First-principles data

## bare TiN(100), tricarbonyl(trimethylenemethane)ruthenium adsorbed on a full inhibitor layer of trimethoxy(propyl)silane (bound by Si(nPr)(OMe)3 → SiC5H13O2* + CH3O*; 1.7 per nm²), less one molecule per cell,, 1.78 nm² cell
optB88-vdW//r2SCAN+rVV10 results
remark: not checked against measurements
molecular adsorption energy (negative if bound): -1.53 eV

## clean copper (111) surface, bis(ethylcyclopentadienyl)ruthenium adsorbed on a full inhibitor layer of iodoethane (bound by EtI → C2H5* + I*; 2.7 per nm²), less one molecule per cell,, lateral cell area: 1.48 nm²
r2SCAN+rVV10 results
remark: not checked against measurements
molecular adsorption energy (negative if bound): -1.12 eV

## clean ruthenium (0001) surface, HfI4 adsorbed on a full inhibitor layer of aniline (bound by aniline → C6H6N* + ½ H2; 1.9 per nm²), lateral cell area: 1.57 nm²
r2SCAN+rVV10 results
remark: not checked against measurements
molecular adsorption energy (negative if bound): -1.99 eV

## Si(100)-(2×1), with one H on each dimer atom, bis(ethylcyclopentadienyl)ruthenium adsorbed on a full inhibitor layer of butylphosphonic acid (bound by BuPO3H2 + H* → PC4H10O3* + H2; 5.1 per nm²), less one molecule per cell,, 1.18 nm² cell
r2SCAN+rVV10 results
remark: not checked against measurements
molecular adsorption energy (negative if bound): -0.77 eV

## clean tungsten (110) surface, trimethylaluminium adsorbed on a full inhibitor layer of acetic acid (bound by AcOH → C2H3O2* + ½ H2; 7.4 per nm²), lateral cell area: 1.48 nm²
optB88-vdW//r2SCAN+rVV10 results
remark: not checked against measurements
molecular adsorption energy (negative if bound): -1.24 eV

## clean molybdenum (110) surface, tetrakis(ethylmethylamido)hafnium adsorbed, lateral cell area: 1.12 nm²
optB88-vdW//r2SCAN+rVV10 results
remark: not checked against measurements; crowded by its periodic images
molecular adsorption energy (negative if bound): -3.23 eV

## amorphous HfO2 with 6.7 OH per nm², tetrakis(dimethylamido)hafnium adsorbed on a full inhibitor layer of trimethoxy(propyl)silane (bound by Si(nPr)(OMe)3 + H* → SiC5H13O2* + CH4O; 2.5 per nm²), 1.19 nm² cell
HSE06-D3(BJ)//r2SCAN+rVV10 results
remark: not checked against measurements; one patch of a glass that a learned potential made
molecular adsorption energy (negative if bound): -0.70 eV

## amorphous Si3N4 with surface densities of 4.3 NH2 and 4.3 NH per nm², RuO4 adsorbed on a full inhibitor layer of methanesulfonic acid (bound by MeSO3H + NH2* → CH3SO3* + NH3; 3.4 per nm²), lateral cell area: 1.16 nm²
rev-vdW-DF2//r2SCAN+rVV10 results
remark: not checked against measurements; one patch of a glass that a learned potential made; the slab has a lower form
molecular adsorption energy (negative if bound): -0.43 eV